crystal	symmetry	system	method	remark	result
AsGa	#216	sulfur replacing arsenic at the intrinsic stacking fault on the (111) plane, charge +1, relative to its site in the bulk on the polar fault's lower-energy side	r2SCAN (VASP)	not checked against measurements; uncertain by about 0.005 eV from the potential step across the fault	site energy (0.4 Å from the fault's middle towards the anion face, in hexagonal stacking) -0.019 eV; site energy (2.9 Å from the fault's middle towards the cation face, in hexagonal stacking) -0.012 eV; site energy (3.7 Å from the fault's middle towards the anion face, in cubic stacking) -0.002 eV; site energy (10.2 Å from the fault's middle towards the anion face, in cubic stacking) 0.002 eV
Ag	#225	calcium replacing silver at the intrinsic stacking fault on the (111) plane, relative to its site in the bulk	r2SCAN (VASP)	not checked against measurements	site energy (1.2 Å from the fault's middle, in hexagonal stacking) -0.028 eV; site energy (3.6 Å from the fault's middle, in cubic stacking) -0.011 eV; site energy (5.9 Å from the fault's middle, in cubic stacking) 0.002 eV; site energy (10.7 Å from the fault's middle, in cubic stacking) 0.000 eV
Au	Fm-3m	Bi on Au's site at the coherent twin boundary on (111), relative to its site in the bulk	r2SCAN (VASP)	not checked against measurements	site energy (0.0 Å from the fault's middle, in hexagonal stacking) -0.070 eV; site energy (2.4 Å from the fault's middle, in cubic stacking) -0.043 eV; site energy (4.8 Å from the fault's middle, in cubic stacking) -0.002 eV
C	#227	silicon replacing carbon at the intrinsic stacking fault on the (111) plane, charge 0, relative to its site in the bulk	HSE06 on r2SCAN geometries (VASP)	not checked against measurements	site energy (0.3 Å from the fault's middle, in hexagonal stacking) -0.389 eV; site energy (1.8 Å from the fault's middle, in hexagonal stacking) -0.182 eV
Ge	#227	Au in an interstitial site at the intrinsic (111) stacking fault, charge +1, relative to its lowest site in the bulk	r2SCAN (VASP)	not checked against measurements; the reference site may not be converged	site energy (11.5 Å from the fault's middle, beside 6 Ge) 0.005 eV; site energy (13.1 Å from the fault's middle, beside 6 Ge) 0.030 eV
CSi	#216	aluminum replacing silicon at the intrinsic stacking fault on the (111) plane, charge -1, relative to its site in the bulk on the polar fault's lower-energy side	r2SCAN (VASP)	not checked against measurements; uncertain by about 0.01 eV from the potential step across the fault	site energy (0.3 Å from the fault's middle towards the cation face, in hexagonal stacking) 0.040 eV; site energy (2.2 Å from the fault's middle towards the anion face, in hexagonal stacking) -0.029 eV; site energy (2.8 Å from the fault's middle towards the cation face, in cubic stacking) 0.178 eV; site energy (4.7 Å from the fault's middle towards the anion face, in cubic stacking) -0.013 eV; site energy (12.3 Å from the fault's middle towards the anion face, in cubic stacking) -0.001 eV
InP	#216	Cu in an interstitial site at the intrinsic (111) stacking fault, charge +1, relative to its lowest site in the bulk on the polar fault's lower-energy side	PBEsol on rescaled r2SCAN geometries (VASP)	not checked against measurements; uncertain by about 0.005 eV from the potential step across the fault	site energy (0.4 Å from the fault's middle towards the anion face, beside 3 P) 0.003 eV
AlSb	#216	tellurium replacing antimony at the intrinsic stacking fault on the (111) plane, charge +1, relative to its site in the bulk on the polar fault's lower-energy side	PBEsol on rescaled r2SCAN geometries (VASP)	not checked against measurements; uncertain by about 0.005 eV from the potential step across the fault	site energy (0.5 Å from the fault's middle towards the anion face, in hexagonal stacking) -0.007 eV; site energy (3.1 Å from the fault's middle towards the cation face, in hexagonal stacking) -0.006 eV
Al	Fm-3m	Ru on Al's site at the coherent twin boundary on (111), relative to its site in the bulk	RPBE on rescaled r2SCAN geometries (VASP)	not checked against measurements; the reference site may not be converged	site energy (0.0 Å from the fault's middle, in hexagonal stacking) 0.022 eV; site energy (2.3 Å from the fault's middle, in cubic stacking) 0.200 eV; site energy (4.6 Å from the fault's middle, in cubic stacking) -0.013 eV
InSb	F-43m	Al on In's site at the intrinsic stacking fault on (111), charge 0, relative to its site in the bulk	r2SCAN (VASP)	not checked against measurements	site energy (0.5 Å from the fault's middle towards the cation face, in hexagonal stacking) 0.014 eV; site energy (3.3 Å from the fault's middle towards the anion face, in hexagonal stacking) 0.016 eV; site energy (4.3 Å from the fault's middle towards the cation face, in cubic stacking) 0.003 eV; site energy (7.1 Å from the fault's middle towards the anion face, in cubic stacking) 0.006 eV
Ru	#194	Sn impurity on the (0001) surface, unreconstructed, with the B step (close-packed, with a triangular microfacet), on the vicinal (01-19) surface with terraces 10.5 Å wide on average, between A and B steps in turn, one Sn per 8.1 Å of step, relative to Sn in place of a top-layer Ru atom in the terrace's middle	RPBE on rescaled PBEsol geometries	not checked against measurements	site energy (in place of a step-edge Ru atom) -0.33 eV; site energy (in place of a top-layer Ru atom at the step's foot) 1.45 eV; site energy (attached to the step as an adatom, with the extra Ru atom at the bulk's energy) 0.00 eV; site energy (as an adatom on the terrace, with the extra Ru atom at the bulk's energy) 0.59 eV
GaP	#216	aluminum replacing gallium at the intrinsic stacking fault on the (111) plane, charge 0, relative to its site in the bulk	r2SCAN (VASP)	not checked against measurements	site energy (0.4 Å from the fault's middle towards the cation face, in hexagonal stacking) -0.009 eV; site energy (2.8 Å from the fault's middle towards the anion face, in hexagonal stacking) -0.003 eV; site energy (3.6 Å from the fault's middle towards the cation face, in cubic stacking) -0.008 eV; site energy (5.9 Å from the fault's middle towards the anion face, in cubic stacking) -0.002 eV; site energy (9.9 Å from the fault's middle towards the cation face, in cubic stacking) 0.000 eV
AsIn	#216	scandium replacing indium at the intrinsic stacking fault on the (111) plane, charge 0, relative to its site in the bulk	PBEsol on rescaled r2SCAN geometries (VASP)	not checked against measurements	site energy (0.4 Å from the fault's middle towards the cation face, in hexagonal stacking) -0.078 eV; site energy (3.1 Å from the fault's middle towards the anion face, in hexagonal stacking) -0.057 eV
Si	#227	Sb substituting for Si at an extrinsic stacking fault (ESF) on (111), charge 0, with its carrier, as in a heavily doped crystal, relative to its site in the bulk	PBEsol on rescaled r2SCAN geometries (VASP)	not checked against measurements	site energy (1.2 Å from the fault's middle, in cubic stacking) 0.003 eV; site energy (2.0 Å from the fault's middle, in hexagonal stacking) -0.031 eV; site energy (4.3 Å from the fault's middle, in hexagonal stacking) -0.035 eV
GaSb	#216	interstitial Cu at the (110) antiphase boundary, charge +1, relative to its lowest site in the bulk	r2SCAN (VASP)	not checked against measurements	site energy (4.3 Å from the fault's middle, beside 3 Ga and 3 Sb) -0.018 eV; site energy (4.4 Å from the fault's middle, beside 3 Ga and 3 Sb) 0.031 eV; site energy (5.4 Å from the fault's middle, beside 4 Sb) 0.186 eV; site energy (5.4 Å from the fault's middle, beside 3 Ga and 3 Sb) -0.013 eV; site energy (6.5 Å from the fault's middle, beside 3 Ga and 3 Sb) 0.008 eV; site energy (7.6 Å from the fault's middle, beside 4 Sb) 0.218 eV
Cu	#225	Al impurity on the (111) surface, unreconstructed, with the A step (close-packed, with a square microfacet), on the vicinal (557) surface with terraces 12.4 Å wide, one Al per 7.6 Å of step, relative to Al in place of a top-layer Cu atom in the terrace's middle	DFT-PBEsol	not checked against measurements	site energy (in place of a step-edge Cu atom) 0.09 eV; site energy (in place of a top-layer Cu atom at the step's foot) 0.07 eV; site energy (attached to the step as an adatom, with the extra Cu atom at the bulk's energy) 0.45 eV; site energy (as an adatom on the terrace, with the extra Cu atom at the bulk's energy) 1.32 eV
BP	#216	In substituting for B at the (111) coherent twin boundary, a rotation twin, charge 0, relative to its site in the bulk	PBEsol on rescaled r2SCAN geometries (VASP)	not checked against measurements	site energy (1.0 Å from the fault's middle towards the anion face, in hexagonal stacking) -0.181 eV; site energy (1.6 Å from the fault's middle towards the cation face, in cubic stacking) -0.142 eV
AlP	#216	calcium replacing aluminum at the intrinsic stacking fault on the (111) plane, charge -1, relative to its site in the bulk on the polar fault's lower-energy side	PBEsol on rescaled r2SCAN geometries (VASP)	not checked against measurements; uncertain by about 0.005 eV from the potential step across the fault	site energy (0.4 Å from the fault's middle towards the cation face, in hexagonal stacking) -0.116 eV; site energy (2.8 Å from the fault's middle towards the anion face, in hexagonal stacking) -0.035 eV